NiCl2, sheet
functional: PBE
highest spin magnetic moment among all atomic sites: 1.480 μB

Al2CO (P-6m2)
functional: LDA
V/N: 10.2 A^3/atom

tetragonal Ti2LaNaO6 (P4/mmm), uniaxial strain ε = -0.8% along [110]
functional: PBEsol
lattice parameter a: 3.839 Å
cell parameter along the c axis: 7.810 Å
D_calc: 5.101 g/cm³
average nearest-neighbor distance: 2.073 Å
minimum distance from Na to its nearest neighbors: 2.701 Å
longest Na–neighbour distance in the first coordination sphere: 2.839 Å

WTe2, atomically thin sheet, both in-plane lattice constants changed by +3%
functional: WC
lowest q = 0 optical phonon frequency ν_opt (minus sign if imaginary): 115.6 cm-1

tetragonal WTiBa2O6 (P4/mmm)
functional: SevenNet-l3i5 (machine-learned potential)
G_VRH: 70.58 GPa
E_Hill: 183.9 GPa
elastic modulus C11: 248.6 GPa
elastic modulus C12: 115.6 GPa
elastic modulus C13: 102.5 GPa
elastic modulus C33: 262.4 GPa

rhombohedral NbTaC2 (R-3m)
functional: PBE
lattice parameter a: 3.166 Å
cell parameter along the c axis: 15.53 Å
D_calc: 11.01 g/cm³
average nearest-neighbor distance: 2.235 Å

rhombohedral Mo4Ti (R-3m), at 4 GPa
functional: r2SCAN
electronic DOS in a window of about ±0.2 eV centered on the Fermi energy: 0.791 states/eV per atom

tetragonal GaTiLa2O6 (P4/mmm), in the La2TiScO6 lattice
functional: PBEsol
electronic DOS in a window of about ±0.2 eV centered on the Fermi energy: 0.356 states/eV per atom
spin polarisation near the Fermi level: 48.92 %
highest spin magnetic moment among all atomic sites: 0.427 μB

rhombohedral Al4InP3As2 (R3m), ε_biax = +2.4% in the (0001) plane, all other strains zero
functional: PBE
computed minimum direct energy gap: 1.429 eV

Sn2GeSe6 (P-31m)
functional: r²SCAN0
computed band gap E_g: 1.96 eV

HAlO2, atomically thin sheet, +2.4% in-plane uniaxial strain perpendicular to the shortest lattice vector
functional: PBEsol
orientationally averaged effective hole mass (harmonic average): 0.742 mₑ
elastic strain energy: 3.413 meV per atom
in-plane uniaxial stress (+ tensile, − compressive): 3.496 N/m

trigonal TiO2 (P3221), +1.5% (0001) biaxial strain
functional: PBEsol
elastic strain energy: 1.695 meV per atom
average of the two in-plane principal stresses (tension taken as positive): 1.029 GPa

tetragonal TiZrPb2O6 (P4/mmm)
functional: rSCAN
computed minimum direct energy gap: 2.692 eV

tetragonal MoGeSi (P4/mmm), +0.75% (001) biaxial strain
functional: PBEsol
strain component in the direction normal to (001): -0.308 %

klockmannite CuSe (P63/mmc), at 6 GPa
functional: PBEsol
(V − V_0)/V_0: -6.417 %

orthorhombic In6P5As (C222), +2.4% (001) biaxial strain
functional: SevenNet-0 (machine-learned potential)
V/N: 27.5 A^3/atom

Sb2Te3, atomically thin sheet, both in-plane lattice constants changed by -1%
functional: PBE+D4
lowest q = 0 optical phonon frequency ν_opt (minus sign if imaginary): 48.62 cm-1

orthorhombic Na2K3Cl5 (Immm)
functional: PBEsol
longest Cl–neighbour distance in the first coordination sphere: 3.121 Å

HfO2 (P42/nmc)
functional: RPBE
computed band gap E_g: 4.88 eV
observed: HfO2 (phase not stated): band gap = 6.0 eV (gate dielectric)

rhombohedral ZnPbTe2 (R3m)
functional: PBE
formation energy per atom: -0.31 eV atom⁻¹

SnSi7 (Pm)
functional: PBE
G_VRH: 52.54 GPa
E_Hill: 128.7 GPa

rhombohedral SnCdS2 (R3m), uniaxial strain ε = -0.75% along [1-100]
functional: PBE+D3(BJ)
effective mass of electrons: 0.54 mₑ

rhombohedral AuCuO2 (R-3m)
functional: PBE
V/N: 14.7 A^3/atom

CuScTe2 (R-3m)
functional: PBEsol
D_calc: 6.514 g/cm³
average nearest-neighbor distance: 2.820 Å
lattice parameter a: 4.029 Å
cell parameter along the c axis: 19.79 Å
⟨d⟩ from the Sc site to its 6 NNs: 2.917 Å